DFT results

RuAlN2 (P-4m2) | GGA-PBEsol | minimum optical phonon frequency ω_min at the Γ point (imaginary modes negative) 186.5 cm^-1
ceria (CeO2), +2% biaxial strain in the (001) plane | SevenNet-0 (machine-learned potential) | minimum optical phonon frequency ω_min at the Γ point (imaginary modes negative) 202.9 cm^-1